Computed values

Task: estimate the HISS result for V_O near the orthorhombic Hf₀.₅Zr₀.₅O₂(100)/amorphous Al₂O₃ interface (5.1 Å into the amorphous Al2O3 from interface 1, at a site bonded to 3 Al) (remark: one site in one model; a metastable level in HSE06; a nearby site is lower; a lower state of another sort isn't counted; a lower structure may be missing; the same calculation in HSE06 missed its lab check).
Answer: CTL (+2/+1) relative to the o-Hf₀.₅Zr₀.₅O₂ VBM 5.23 eV

Task: estimate the TASK result for an O vacancy with 2 N in place of 2 O beside it near the interface of orthorhombic Hf0.5Zr0.5O2(100) on amorphous SiO2 (0.3 Å into the orthorhombic Hf0.5Zr0.5O2 from interface 1) (remark: one site in one model; the defect moves or rebonds away from this site; the same calculation in HSE06 missed its lab check).
Answer: CTL (+6/+5) relative to the o-Hf₀.₅Zr₀.₅O₂ VBM 0.73 eV